When Cu on Si's site in ZrSiO4 in I41/amd is calculated with HSE06, the d_min(Cu–O), q = +1 is 1.73 Å, the displacement of Cu from the lattice site in charge state +1 is 0.22 Å, the d_min(Cu–O), q = 0 is 1.77 Å, the displacement of Cu from the lattice site in charge state 0 is 0.00 Å, the d_min(Cu–O), q = -1 is 1.80 Å and the displacement of Cu from the lattice site in charge state -1 is 0.01 Å.